{"compound": "Ba2PtGe3", "space_group": "Fmmm", "method": "DFT-r2SCAN", "Im ε_inter at ħω = 0.5 eV": 32, "Im ε_inter at ħω = 0.75 eV": 26, "Im ε_inter at ħω = 1 eV": 21, "Im ε_inter at ħω = 1.25 eV": 19, "Im ε_inter at ħω = 1.5 eV": 16, "Im ε_inter at ħω = 2 eV": 8.9}
{"compound": "SrSc2Pt9", "space_group": "R-3m", "method": "DFT-r2SCAN", "Im ε_inter at ħω = 0.5 eV": 71, "Im ε_inter at ħω = 0.75 eV": 53, "Im ε_inter at ħω = 1 eV": 49, "Im ε_inter at ħω = 1.25 eV": 48, "Im ε_inter at ħω = 1.5 eV": 39, "Im ε_inter at ħω = 2 eV": 26}
{"compound": "Ho3Os4Si13", "space_group": "Pm-3n", "method": "DFT-r2SCAN", "Im ε_inter at ħω = 0.5 eV": 35, "Im ε_inter at ħω = 0.75 eV": 26, "Im ε_inter at ħω = 1 eV": 19, "Im ε_inter at ħω = 1.25 eV": 15, "Im ε_inter at ħω = 1.5 eV": 12, "Im ε_inter at ħω = 2 eV": 19}
{"compound": "ScAgGe", "space_group": "P-6m2", "method": "DFT-r2SCAN", "Im ε_inter at ħω = 0.5 eV": 2.6, "Im ε_inter at ħω = 0.75 eV": 17, "Im ε_inter at ħω = 1 eV": 30, "Im ε_inter at ħω = 1.25 eV": 26, "Im ε_inter at ħω = 1.5 eV": 29, "Im ε_inter at ħω = 2 eV": 16}
{"compound": "CoPt3Te8", "space_group": "C2/m", "method": "r²SCAN+rVV10", "Im ε_inter at ħω = 0.5 eV": 20, "Im ε_inter at ħω = 0.75 eV": 33, "Im ε_inter at ħω = 1 eV": 34, "Im ε_inter at ħω = 1.25 eV": 32, "Im ε_inter at ħω = 1.5 eV": 32, "Im ε_inter at ħω = 2 eV": 27}
{"compound": "Y3Cu3Si", "space_group": "C2/m", "method": "DFT-r2SCAN", "Im ε_inter at ħω = 0.5 eV": 71, "Im ε_inter at ħω = 0.75 eV": 44, "Im ε_inter at ħω = 1 eV": 33, "Im ε_inter at ħω = 1.25 eV": 28, "Im ε_inter at ħω = 1.5 eV": 22, "Im ε_inter at ħω = 2 eV": 14}
{"compound": "Y2AgZn7", "space_group": "P-4m2", "method": "DFT-r2SCAN", "Im ε_inter at ħω = 3 eV": 8.1, "Im ε_inter at ħω = 5 eV": 7.3}
{"compound": "TaNb2Ir", "space_group": "P42/mmc", "method": "DFT-r2SCAN", "Im ε_inter at ħω = 3 eV": 20, "Im ε_inter at ħω = 5 eV": 12}
{"compound": "La2PtAg3", "space_group": "Pmm2", "method": "DFT-r2SCAN", "Im ε_inter at ħω = 0.5 eV": 55, "Im ε_inter at ħω = 0.75 eV": 50, "Im ε_inter at ħω = 1 eV": 35, "Im ε_inter at ħω = 1.25 eV": 26, "Im ε_inter at ħω = 1.5 eV": 17, "Im ε_inter at ħω = 2 eV": 9.8}
{"compound": "SrPdAuZn", "space_group": "R3m", "method": "DFT-r2SCAN", "Im ε_inter at ħω = 0.5 eV": 74, "Im ε_inter at ħω = 0.75 eV": 53, "Im ε_inter at ħω = 1 eV": 41, "Im ε_inter at ħω = 1.25 eV": 24, "Im ε_inter at ħω = 1.5 eV": 11, "Im ε_inter at ħω = 2 eV": 5.7}
{"compound": "Ca2PdGe3", "space_group": "Fmmm", "method": "DFT-r2SCAN", "Im ε_inter at ħω = 0.5 eV": 38, "Im ε_inter at ħω = 0.75 eV": 23, "Im ε_inter at ħω = 1 eV": 10, "Im ε_inter at ħω = 1.25 eV": 8.6, "Im ε_inter at ħω = 1.5 eV": 8.4, "Im ε_inter at ħω = 2 eV": 15}
{"compound": "SrMg5Sn3", "space_group": "Cmcm", "method": "DFT-r2SCAN", "Im ε_inter at ħω = 0.5 eV": 1.1, "Im ε_inter at ħω = 0.75 eV": 1.7, "Im ε_inter at ħω = 1 eV": 6.2, "Im ε_inter at ħω = 1.25 eV": 11, "Im ε_inter at ħω = 1.5 eV": 19, "Im ε_inter at ħω = 2 eV": 33}
{"compound": "Y2Ni2In3", "space_group": "C2/m", "method": "DFT-r2SCAN", "Im ε_inter at ħω = 3 eV": 12, "Im ε_inter at ħω = 5 eV": 7.8}
{"compound": "Ca2Pd3AuAl4", "space_group": "P-4m2", "method": "DFT-r2SCAN", "Im ε_inter at ħω = 0.5 eV": 129, "Im ε_inter at ħω = 0.75 eV": 66, "Im ε_inter at ħω = 1 eV": 37, "Im ε_inter at ħω = 1.25 eV": 21, "Im ε_inter at ħω = 1.5 eV": 15, "Im ε_inter at ħω = 2 eV": 9.5}
{"compound": "Sr2CaGa2", "space_group": "R-3m", "method": "DFT-r2SCAN", "Im ε_inter at ħω = 0.5 eV": 30, "Im ε_inter at ħω = 0.75 eV": 21, "Im ε_inter at ħω = 1 eV": 15, "Im ε_inter at ħω = 1.25 eV": 24, "Im ε_inter at ħω = 1.5 eV": 26, "Im ε_inter at ħω = 2 eV": 14}
{"compound": "Ba3Pd4Al2", "space_group": "C2/m", "method": "DFT-r2SCAN", "Im ε_inter at ħω = 0.5 eV": 75, "Im ε_inter at ħω = 0.75 eV": 43, "Im ε_inter at ħω = 1 eV": 32, "Im ε_inter at ħω = 1.25 eV": 23, "Im ε_inter at ħω = 1.5 eV": 15, "Im ε_inter at ħω = 2 eV": 9.3}
{"compound": "ZnIn4", "space_group": "I4/mmm", "method": "DFT-r2SCAN", "Im ε_inter at ħω = 0.5 eV": 76, "Im ε_inter at ħω = 0.75 eV": 82, "Im ε_inter at ħω = 1 eV": 62, "Im ε_inter at ħω = 1.25 eV": 37, "Im ε_inter at ħω = 1.5 eV": 31, "Im ε_inter at ħω = 2 eV": 12}
{"compound": "PrB2C2", "space_group": "P4/mbm", "method": "DFT-r2SCAN", "Im ε_inter at ħω = 0.5 eV": 13, "Im ε_inter at ħω = 0.75 eV": 12, "Im ε_inter at ħω = 1 eV": 4.4, "Im ε_inter at ħω = 1.25 eV": 2.3, "Im ε_inter at ħω = 1.5 eV": 2.0, "Im ε_inter at ħω = 2 eV": 5.3}
{"compound": "Pd7Cu4Ag", "space_group": "C2/m", "method": "DFT-r2SCAN", "Im ε_inter at ħω = 0.5 eV": 75, "Im ε_inter at ħω = 0.75 eV": 59, "Im ε_inter at ħω = 1 eV": 54, "Im ε_inter at ħω = 1.25 eV": 38, "Im ε_inter at ħω = 1.5 eV": 27, "Im ε_inter at ħω = 2 eV": 17}
{"compound": "CaMgPt2P2", "space_group": "Pmc2_1", "method": "DFT-r2SCAN", "Im ε_inter at ħω = 3 eV": 15, "Im ε_inter at ħω = 5 eV": 7.4}
{"compound": "Y3Pd2AuIn3", "space_group": "P-62m", "method": "DFT-r2SCAN", "Im ε_inter at ħω = 3 eV": 11, "Im ε_inter at ħω = 5 eV": 6.6}
{"compound": "ordered Ti2Hg0.5Cd0.5N", "space_group": "P-6m2", "method": "DFT-r2SCAN", "Im ε_inter at ħω = 3 eV": 15, "Im ε_inter at ħω = 5 eV": 11}
{"compound": "LaNi2Cu10", "space_group": "Fmmm", "method": "DFT-r2SCAN", "Im ε_inter at ħω = 3 eV": 13, "Im ε_inter at ħω = 5 eV": 5.9}
{"compound": "PrMn2Si2", "space_group": "I4/mmm", "method": "DFT-r2SCAN", "Im ε_inter at ħω = 3 eV": 13, "Im ε_inter at ħω = 5 eV": 11}